DFT results

Calculations on a Ti atom (bonded to 4 I, and to O of the surface) of intact adsorbed TiI4 on OH-terminated m-HfO2(-111) (terminal OH: 2.3 nm⁻², bridging OH: 2.3 nm⁻²) (at a coverage of 0.76/nm²) with r2SCAN+rVV10 (remark: a bond of the surface opens) yield a shortest Ti-I bond distance of 2.67 Å, a max. Ti-I bond distance of 2.83 Å, a bond length between adsorbate Ti and surface O of 1.74 Å and a vertical distance above the highest heavy atom of the adsorbate-free surface of 1.1 Å.